We ran PBEsol on a random distribution of Al on the Ti sublattice of titanium trialuminide (Al3Ti) (space group I4/mmm, no. 139) (tetragonal D022, Ti-site defect fraction 48%, equivalent to 12.0 in every 100 lattice sites) (remark: a cell changed shape, which a film might not allow) and found that its d_min(Ti–Ti) is 3.77 angstrom, its d_min(Ti–Al) is 2.69 angstrom and its d_min(Al–Al) is 2.68 angstrom.